{"compound": "amorphous In-Ga-Zn oxide (In:Ga:Zn = 1:4:1)", "system": "O atom (neighbours Ga at 1.80 Å (which has 4 O), In at 2.03 Å (5 O)), defect-free, quenched sample 2, 1 eV broadening, energy scale calibrated to ZnO's measured peak", "method": "r2SCAN with half a core hole", "remark": "not checked against measurements; a learned potential made the glass", "peak cross-section of the O K-edge absorption (1st of 3 peaks) [Mb]": 1.03, "peak cross-section of the O K-edge absorption (2nd of 3 peaks) [Mb]": 0.88, "peak cross-section of the O K-edge absorption (3rd of 3 peaks) [Mb]": 0.74}
{"compound": "amorphous GaZnO_x (Ga/Zn = 5/1)", "system": "O atom (of a hydroxyl; neighbours Ga at 1.89 Å (which has 4 O), Ga at 1.90 Å (4 O); H at 0.991 Å; 0.99 Å from the defect) at interstitial H (charge +1; as a hydroxyl; nearest metals Ga at 2.4 Å, Ga at 2.5 Å, Ga at 2.7 Å, Ga at 3.1 Å and Ga at 3.4 Å), smeared by 1 eV, energy axis anchored to the peak position measured for ZnO", "method": "r2SCAN with a full core hole", "remark": "not checked against measurements; a learned potential made the glass; includes a lasting rearrangement of the glass", "peak cross-section of the O K-edge absorption (1st of 3 peaks) [Mb]": 1.13, "peak cross-section of the O K-edge absorption (2nd of 3 peaks) [Mb]": 1.41, "peak cross-section of the O K-edge absorption (3rd of 3 peaks) [Mb]": 0.53}
{"compound": "amorphous InZnO_x (In/Zn = 1/5)", "system": "O atom (neighbours Zn at 1.93 Å (which has 4 O), Zn at 1.94 Å (4 O), Zn at 2.01 Å (5 O), Zn at 2.18 Å (5 O)), melt-quench model no. 2, without defects, 1 eV smearing, energy calibration from the experimental ZnO peak position", "method": "r2SCAN with half a core hole", "remark": "not checked against measurements; a learned potential made the glass", "peak cross-section of the O K-edge absorption (1st of 4 peaks) [Mb]": 1.27, "peak cross-section of the O K-edge absorption (2nd of 4 peaks) [Mb]": 0.82, "peak cross-section of the O K-edge absorption (3rd of 4 peaks) [Mb]": 0.54, "peak cross-section of the O K-edge absorption (4th of 4 peaks) [Mb]": 0.46}
{"compound": "a-In–Ga–Zn–O with cation ratio In:Ga:Zn = 2:1:3", "system": "O atom (neighbours Zn at 2.01 Å (which has 4 O), In at 2.19 Å (6 O), In at 2.21 Å (6 O), In at 2.23 Å (6 O)), melt-quench model no. 1, without defects, 1 eV smearing, energy calibration from the experimental ZnO peak position", "method": "r2SCAN with half a core hole", "remark": "not checked against measurements; a learned potential made the glass", "peak cross-section of the O K-edge absorption (1st of 3 peaks) [Mb]": 0.95, "peak cross-section of the O K-edge absorption (2nd of 3 peaks) [Mb]": 1.03, "peak cross-section of the O K-edge absorption (3rd of 3 peaks) [Mb]": 0.98}
{"compound": "amorphous InGaO_x (In/Ga = 1/5)", "system": "O atom (neighbours Ga at 1.84 Å (which has 4 O), Ga at 1.89 Å (4 O), In at 2.20 Å (5 O); 2.44 Å from the defect) at an O vacancy (charge +2; the missing O was bonded to 3 Ga; nearest metals Ga at 2.1 Å, Ga at 2.6 Å, Ga at 2.7 Å, Ga at 3.1 Å and Ga at 3.4 Å), smeared by 1 eV, energy axis anchored to the peak position measured for ZnO", "method": "LAK with a full core hole on r2SCAN geometries", "remark": "not checked against measurements; a learned potential made the glass; includes a lasting rearrangement of the glass", "peak cross-section of the O K-edge absorption (1st of 3 peaks) [Mb]": 1.63, "peak cross-section of the O K-edge absorption (2nd of 3 peaks) [Mb]": 0.85, "peak cross-section of the O K-edge absorption (3rd of 3 peaks) [Mb]": 0.43}
{"compound": "amorphous In-Zn oxide (In:Zn = 5:1)", "system": "O atom (neighbours In at 2.06 Å (which has 6 O), In at 2.07 Å (5 O), In at 2.13 Å (5 O)), defect-free, quenched sample 6, 1 eV broadening, energy scale calibrated to ZnO's measured peak", "method": "r2SCAN with a full core hole", "remark": "not checked against measurements; a learned potential made the glass", "peak cross-section of the O K-edge absorption (1st of 3 peaks) [Mb]": 0.88, "peak cross-section of the O K-edge absorption (2nd of 3 peaks) [Mb]": 0.76, "peak cross-section of the O K-edge absorption (3rd of 3 peaks) [Mb]": 0.69}
{"compound": "amorphous InZnO_x (In/Zn = 1/2)", "system": "O atom (of a hydroxyl; neighbours Zn at 1.99 Å (which has 4 O), Zn at 2.13 Å (4 O), In at 2.29 Å (6 O); H at 0.989 Å; 0.99 Å from the defect) at interstitial H (charge +1; as a hydroxyl; nearest metals Zn at 2.5 Å, Zn at 2.5 Å, In at 2.7 Å, In at 2.9 Å and Zn at 3.1 Å), smeared by 1 eV, energy axis anchored to the peak position measured for ZnO", "method": "LAK with a full core hole on r2SCAN geometries", "remark": "not checked against measurements; a learned potential made the glass; includes a lasting rearrangement of the glass", "peak cross-section of the O K-edge absorption (1st of 2 peaks) [Mb]": 1.58, "peak cross-section of the O K-edge absorption (2nd of 2 peaks) [Mb]": 0.44}
{"compound": "amorphous GaZnO_x (Ga/Zn = 1/1)", "system": "O atom (neighbours Ga at 1.85 Å (which has 4 O), Zn at 1.92 Å (4 O), Zn at 2.02 Å (4 O)), melt-quench model no. 5, without defects, 1 eV smearing, energy calibration from the experimental ZnO peak position", "method": "LAK with a full core hole on r2SCAN geometries", "remark": "not checked against measurements; a learned potential made the glass", "peak cross-section of the O K-edge absorption (1st of 4 peaks) [Mb]": 0.83, "peak cross-section of the O K-edge absorption (2nd of 4 peaks) [Mb]": 1.10, "peak cross-section of the O K-edge absorption (3rd of 4 peaks) [Mb]": 0.37, "peak cross-section of the O K-edge absorption (4th of 4 peaks) [Mb]": 0.37}
{"compound": "amorphous InGaO_x (In/Ga = 1/2)", "system": "O atom (of a hydroxyl; neighbours Ga at 1.85 Å (which has 4 O), In at 2.35 Å (6 O), In at 2.49 Å (6 O); H at 1.013 Å; 1.01 Å from the defect) at interstitial H (charge +1; as a hydroxyl; nearest metals Ga at 2.4 Å, In at 2.8 Å, Ga at 2.8 Å, In at 3.0 Å and Ga at 3.1 Å), smeared by 1 eV, energy axis anchored to the peak position measured for ZnO", "method": "r2SCAN with half a core hole", "remark": "not checked against measurements; a learned potential made the glass", "peak cross-section of the O K-edge absorption (1st of 3 peaks) [Mb]": 0.84, "peak cross-section of the O K-edge absorption (2nd of 3 peaks) [Mb]": 0.84, "peak cross-section of the O K-edge absorption (3rd of 3 peaks) [Mb]": 1.48}
{"compound": "a-In–Ga–Zn–O with cation ratio In:Ga:Zn = 2:1:1", "system": "O atom (neighbours In at 2.00 Å (which has 5 O), In at 2.05 Å (5 O), In at 2.11 Å (6 O)), melt-quench model no. 5, without defects, 1 eV smearing, energy calibration from the experimental ZnO peak position", "method": "r2SCAN with half a core hole", "remark": "not checked against measurements; a learned potential made the glass", "peak cross-section of the O K-edge absorption (1st of 2 peaks) [Mb]": 0.99, "peak cross-section of the O K-edge absorption (2nd of 2 peaks) [Mb]": 0.98}
{"compound": "amorphous In-Ga oxide (In:Ga = 1:1)", "system": "O atom (neighbours Ga at 1.87 Å (which has 4 O), In at 2.00 Å (4 O), In at 2.25 Å (5 O); 2.16 Å from the defect) at an O vacancy (charge +2; the missing O was bonded to 3 In and 1 Ga; nearest metals In at 2.3 Å, Ga at 2.4 Å, In at 2.6 Å, In at 2.8 Å and In at 3.8 Å), 1 eV broadening, energy scale calibrated to ZnO's measured peak", "method": "r2SCAN with a full core hole", "remark": "not checked against measurements; a learned potential made the glass", "peak cross-section of the O K-edge absorption (1st of 5 peaks) [Mb]": 0.32, "peak cross-section of the O K-edge absorption (2nd of 5 peaks) [Mb]": 0.86, "peak cross-section of the O K-edge absorption (3rd of 5 peaks) [Mb]": 0.91, "peak cross-section of the O K-edge absorption (4th of 5 peaks) [Mb]": 0.67, "peak cross-section of the O K-edge absorption (5th of 5 peaks) [Mb]": 0.39}
{"compound": "amorphous In-Ga-Zn oxide (In:Ga:Zn = 10:1:1)", "system": "O atom (neighbours In at 2.15 Å (which has 5 O), In at 2.15 Å (5 O), In at 2.16 Å (5 O), In at 2.26 Å (6 O)), defect-free, quenched sample 5, 1 eV broadening, energy scale calibrated to ZnO's measured peak", "method": "r2SCAN with a full core hole", "remark": "not checked against measurements; a learned potential made the glass", "peak cross-section of the O K-edge absorption (1st of 2 peaks) [Mb]": 1.19, "peak cross-section of the O K-edge absorption (2nd of 2 peaks) [Mb]": 0.69}
{"compound": "amorphous GaZnO_x (Ga/Zn = 1/2)", "system": "O atom (neighbours Ga at 1.85 Å (which has 4 O), Zn at 2.02 Å (4 O), Zn at 2.07 Å (4 O), Zn at 2.15 Å (5 O)), melt-quench model no. 3, without defects, 1 eV smearing, energy calibration from the experimental ZnO peak position", "method": "LAK with a full core hole on r2SCAN geometries", "remark": "not checked against measurements; a learned potential made the glass", "peak cross-section of the O K-edge absorption (1st of 4 peaks) [Mb]": 1.29, "peak cross-section of the O K-edge absorption (2nd of 4 peaks) [Mb]": 1.00, "peak cross-section of the O K-edge absorption (3rd of 4 peaks) [Mb]": 0.46, "peak cross-section of the O K-edge absorption (4th of 4 peaks) [Mb]": 0.42}
{"compound": "amorphous In-Ga oxide (In:Ga = 3:1)", "system": "O atom (of a hydroxyl; neighbours Ga at 1.94 Å (which has 4 O), In at 2.29 Å (5 O), In at 2.35 Å (6 O); H at 0.978 Å; 0.98 Å from the defect) at interstitial H (charge +1; as a hydroxyl; nearest metals Ga at 2.4 Å, In at 2.6 Å, In at 2.7 Å, In at 3.4 Å and In at 3.6 Å), 1 eV broadening, energy scale calibrated to ZnO's measured peak", "method": "r2SCAN with half a core hole", "remark": "not checked against measurements; a learned potential made the glass", "peak cross-section of the O K-edge absorption (1st of 3 peaks) [Mb]": 1.50, "peak cross-section of the O K-edge absorption (2nd of 3 peaks) [Mb]": 1.21, "peak cross-section of the O K-edge absorption (3rd of 3 peaks) [Mb]": 0.64}
{"compound": "a-In–Ga–Zn–O with cation ratio In:Ga:Zn = 5:1:6", "system": "O atom (neighbours Zn at 1.91 Å (which has 4 O), In at 2.06 Å (5 O), In at 2.16 Å (6 O)), melt-quench model no. 7, without defects, 1 eV smearing, energy calibration from the experimental ZnO peak position", "method": "r2SCAN with a full core hole", "remark": "not checked against measurements; a learned potential made the glass", "peak cross-section of the O K-edge absorption (1st of 2 peaks) [Mb]": 1.11, "peak cross-section of the O K-edge absorption (2nd of 2 peaks) [Mb]": 0.70}
{"compound": "a-In–Ga–Zn–O with cation ratio In:Ga:Zn = 3:2:1", "system": "O atom (neighbours Zn at 1.90 Å (which has 4 O), In at 2.08 Å (5 O), In at 2.10 Å (6 O)), melt-quench model no. 6, without defects, 1 eV smearing, energy calibration from the experimental ZnO peak position", "method": "r2SCAN with a full core hole", "remark": "not checked against measurements; a learned potential made the glass", "peak cross-section of the O K-edge absorption (1st of 2 peaks) [Mb]": 0.86, "peak cross-section of the O K-edge absorption (2nd of 2 peaks) [Mb]": 0.95}
{"compound": "amorphous InZnO_x (In/Zn = 2/1)", "system": "O atom (neighbours In at 2.08 Å (which has 4 O), In at 2.22 Å (6 O), In at 2.25 Å (6 O), In at 2.31 Å (5 O)), melt-quench model no. 8, without defects, 1 eV smearing, energy calibration from the experimental ZnO peak position", "method": "r2SCAN with a full core hole", "remark": "not checked against measurements; a learned potential made the glass", "peak cross-section of the O K-edge absorption (1st of 3 peaks) [Mb]": 1.00, "peak cross-section of the O K-edge absorption (2nd of 3 peaks) [Mb]": 0.78, "peak cross-section of the O K-edge absorption (3rd of 3 peaks) [Mb]": 0.41}
{"compound": "amorphous GaZnO_x (Ga/Zn = 1/5)", "system": "O atom (neighbours Zn at 1.79 Å (which has 3 O), Zn at 1.91 Å (4 O), Zn at 1.91 Å (4 O); 3.02 Å from the defect) at an O vacancy (charge 0; the missing O was bonded to 1 Ga and 2 Zn; nearest metals Ga at 1.5 Å, Zn at 1.5 Å, Zn at 2.2 Å, Zn at 3.2 Å and Zn at 3.6 Å), smeared by 1 eV, energy axis anchored to the peak position measured for ZnO", "method": "LAK with a full core hole on r2SCAN geometries", "remark": "not checked against measurements; a learned potential made the glass", "peak cross-section of the O K-edge absorption (1st of 4 peaks) [Mb]": 0.83, "peak cross-section of the O K-edge absorption (2nd of 4 peaks) [Mb]": 0.74, "peak cross-section of the O K-edge absorption (3rd of 4 peaks) [Mb]": 0.51, "peak cross-section of the O K-edge absorption (4th of 4 peaks) [Mb]": 0.51}
{"compound": "amorphous InZnO_x (In/Zn = 1/1)", "system": "O atom (neighbours Zn at 2.04 Å (which has 4 O), Zn at 2.05 Å (4 O), Zn at 2.07 Å (4 O), In at 2.07 Å (4 O); 2.31 Å from the defect) at an O vacancy (charge +2; the missing O was bonded to 2 In and 2 Zn; nearest metals In at 2.1 Å, In at 2.2 Å, Zn at 2.4 Å, Zn at 2.7 Å and Zn at 3.3 Å), smeared by 1 eV, energy axis anchored to the peak position measured for ZnO", "method": "LAK with a full core hole on r2SCAN geometries", "remark": "not checked against measurements; a learned potential made the glass", "peak cross-section of the O K-edge absorption (1st of 3 peaks) [Mb]": 0.99, "peak cross-section of the O K-edge absorption (2nd of 3 peaks) [Mb]": 0.64, "peak cross-section of the O K-edge absorption (3rd of 3 peaks) [Mb]": 0.40}
{"compound": "amorphous InGaO_x (In/Ga = 2/1)", "system": "O atom (neighbours Ga at 1.85 Å (which has 4 O), In at 2.07 Å (6 O), In at 2.18 Å (6 O), In at 2.39 Å (6 O)), melt-quench model no. 7, without defects, 1 eV smearing, energy calibration from the experimental ZnO peak position", "method": "r2SCAN with half a core hole", "remark": "not checked against measurements; a learned potential made the glass", "peak cross-section of the O K-edge absorption (1st of 3 peaks) [Mb]": 0.87, "peak cross-section of the O K-edge absorption (2nd of 3 peaks) [Mb]": 1.06, "peak cross-section of the O K-edge absorption (3rd of 3 peaks) [Mb]": 0.38}
{"compound": "a-In–Ga–Zn–O with cation ratio In:Ga:Zn = 1:3:2", "system": "O atom (neighbours Zn at 1.94 Å (which has 4 O), Zn at 2.01 Å (4 O), Zn at 2.06 Å (4 O), In at 2.17 Å (6 O)), melt-quench model no. 8, without defects, 1 eV smearing, energy calibration from the experimental ZnO peak position", "method": "r2SCAN with half a core hole", "remark": "not checked against measurements; a learned potential made the glass", "peak cross-section of the O K-edge absorption (1st of 3 peaks) [Mb]": 1.00, "peak cross-section of the O K-edge absorption (2nd of 3 peaks) [Mb]": 1.05, "peak cross-section of the O K-edge absorption (3rd of 3 peaks) [Mb]": 1.13}
{"compound": "a-InGaZnO4 obtained at a quenching rate of 270 K ps⁻¹", "system": "O atom (neighbours Zn at 2.01 Å (which has 4 O), Zn at 2.06 Å (4 O), In at 2.21 Å (5 O), In at 2.22 Å (5 O)), melt-quench model no. 8, without defects, 1 eV smearing, energy calibration from the experimental ZnO peak position", "method": "LAK with a full core hole on r2SCAN geometries", "remark": "not checked against measurements; a learned potential made the glass", "peak cross-section of the O K-edge absorption (1st of 3 peaks) [Mb]": 1.36, "peak cross-section of the O K-edge absorption (2nd of 3 peaks) [Mb]": 0.56, "peak cross-section of the O K-edge absorption (3rd of 3 peaks) [Mb]": 0.47}
{"compound": "amorphous GaZnO_x (Ga/Zn = 2/1)", "system": "O atom (neighbours Ga at 1.89 Å (which has 4 O), Ga at 1.96 Å (5 O), Ga at 2.17 Å (5 O), Ga at 2.18 Å (5 O)), melt-quench model no. 2, without defects, 1 eV smearing, energy calibration from the experimental ZnO peak position", "method": "LAK with a full core hole on r2SCAN geometries", "remark": "not checked against measurements; a learned potential made the glass", "peak cross-section of the O K-edge absorption (1st of 3 peaks) [Mb]": 1.32, "peak cross-section of the O K-edge absorption (2nd of 3 peaks) [Mb]": 0.64, "peak cross-section of the O K-edge absorption (3rd of 3 peaks) [Mb]": 0.42}
{"compound": "a-In–Ga–Zn–O with cation ratio In:Ga:Zn = 4:2:3", "system": "mean spectrum of 48 random O atoms, defect-free model, absolute energies fixed by the experimental peak of ZnO, 1 eV broadening applied", "method": "r2SCAN with a full core hole", "remark": "not checked against measurements; a learned potential made the glass", "peak cross-section of the O K-edge absorption (the only peak) [Mb]": 0.89}
{"compound": "a-In–Ga–Zn–O with cation ratio In:Ga:Zn = 2:1:2", "system": "O atom (neighbours Ga at 1.91 Å (which has 4 O), Zn at 2.02 Å (4 O), Zn at 2.15 Å (4 O), In at 2.18 Å (5 O); 2.38 Å from the defect) at an O vacancy (charge +2; the missing O was bonded to 1 In, 1 Ga and 2 Zn; nearest metals Ga at 2.1 Å, Zn at 2.4 Å, In at 2.6 Å, Zn at 2.8 Å and In at 3.1 Å), smeared by 1 eV, energy axis anchored to the peak position measured for ZnO", "method": "r2SCAN with half a core hole", "remark": "not checked against measurements; a learned potential made the glass; includes a lasting rearrangement of the glass", "peak cross-section of the O K-edge absorption (1st of 4 peaks) [Mb]": 1.14, "peak cross-section of the O K-edge absorption (2nd of 4 peaks) [Mb]": 1.08, "peak cross-section of the O K-edge absorption (3rd of 4 peaks) [Mb]": 0.61, "peak cross-section of the O K-edge absorption (4th of 4 peaks) [Mb]": 0.51}
{"compound": "a-In–Ga–Zn–O with cation ratio In:Ga:Zn = 2:3:1", "system": "O atom (neighbours In at 2.08 Å (which has 6 O), In at 2.16 Å (6 O), In at 2.18 Å (6 O)), melt-quench model no. 1, without defects, 1 eV smearing, energy calibration from the experimental ZnO peak position", "method": "r2SCAN with a full core hole", "remark": "not checked against measurements; a learned potential made the glass", "peak cross-section of the O K-edge absorption (1st of 2 peaks) [Mb]": 1.04, "peak cross-section of the O K-edge absorption (2nd of 2 peaks) [Mb]": 0.75}
{"compound": "a-In–Ga–Zn–O with cation ratio In:Ga:Zn = 3:1:2", "system": "O atom (neighbours In at 2.09 Å (which has 5 O), In at 2.15 Å (7 O), Zn at 2.17 Å (5 O), In at 2.18 Å (5 O)), melt-quench model no. 7, without defects, 1 eV smearing, energy calibration from the experimental ZnO peak position", "method": "r2SCAN with half a core hole", "remark": "not checked against measurements; a learned potential made the glass", "peak cross-section of the O K-edge absorption (1st of 2 peaks) [Mb]": 1.36, "peak cross-section of the O K-edge absorption (2nd of 2 peaks) [Mb]": 1.01}
{"compound": "amorphous In-Ga-Zn oxide (In:Ga:Zn = 2:2:1)", "system": "O atom (of a hydroxyl; neighbours Zn at 2.04 Å (which has 5 O), In at 2.23 Å (6 O), In at 2.38 Å (7 O); H at 0.970 Å; 0.97 Å from the defect) at interstitial H (charge +1; as a hydroxyl; nearest metals In at 2.5 Å, In at 2.7 Å, In at 2.7 Å, In at 2.7 Å and Zn at 2.7 Å), 1 eV broadening, energy scale calibrated to ZnO's measured peak", "method": "LAK with a full core hole on r2SCAN geometries", "remark": "not checked against measurements; a learned potential made the glass; includes a lasting rearrangement of the glass", "peak cross-section of the O K-edge absorption (1st of 2 peaks) [Mb]": 1.28, "peak cross-section of the O K-edge absorption (2nd of 2 peaks) [Mb]": 0.58}